Compound, Space group, Case, Functional, Result
BiAuO2, P21/m, -, HSE, calculated band gap 2.02 eV
TmRh6Si4, P-6m2, (11-21) surface plane, r²SCAN, surface energy 2.07 J m⁻²
pyroxene-type BiGaO3, -, (1 0 1) surface plane, r²SCAN, surface energy 0.69 J m⁻²
Ag2TeI4, C2/m, (20-1) surface, r2SCAN+rVV10, surface energy 0.09 J m⁻²
zircon-type dysprosium orthoarsenate, -, -, r2SCANh, high-frequency dielectric constant 3.24; wavenumber of the lowest optical phonon at the Γ point 95 1/cm; highest Γ-point phonon frequency including LO–TO splitting 958 1/cm
MgCdSi2P4, I-4, -, r2SCANh, formation enthalpy -0.42 eV/atom
CaAs2O6, P-31m, -, HSE, calculated band gap 5.71 eV
sigma-Ta2Al, -, (0 0 1) surface plane, r²SCAN, workfunction 4.06 eV